PdAg5Sn2 (space group P3m1), Li substituting for Ag (site 3 of 5), 5% Li; PBEsol (remark: doubtful: differences from other cells or methods may come from unequal k-meshes, smearings or other settings); density of states within about 0.4 eV of the Fermi level: 0.335 states/eV per atom
monoclinic ordered Hf1.5Zr0.5N (space group C2/m), neutral missing Zr atom, 36-atom cell; r2SCAN; density of states within about 0.4 eV of the Fermi level: 0.599 states/eV per atom
cubic TiW7 (space group Im-3m), Mg atom occupying a Ti lattice site, 1 in 4; r2SCAN+SOC; density of states within about 0.4 eV of the Fermi level: 0.510 states/eV per atom
FePtPdNi (space group Amm2); r2SCAN; density of states within about 0.4 eV of the Fermi level: 0.628 states/eV per atom; spin polarisation near the Fermi level: -54.34 %; largest spin moment on one atom: 3.478 μB
orthorhombic Au2Al (space group Cmc21), neutral missing Au atom (9-fold site), 36-atom cell; optPBE-vdW; density of states within about 0.4 eV of the Fermi level: 0.293 states/eV per atom
MoPt12In3 (space group P4/mmm); PBEsol; density of states within about 0.4 eV of the Fermi level: 0.608 states/eV per atom
HfInN2 (space group P4/nmm); PBEsol; density of states within about 0.4 eV of the Fermi level: 0.204 states/eV per atom
Cr3Si-type Mo3Al, Pd atom occupying an Al lattice site, 1 in 8; HISS; density of states within about 0.4 eV of the Fermi level: 0.334 states/eV per atom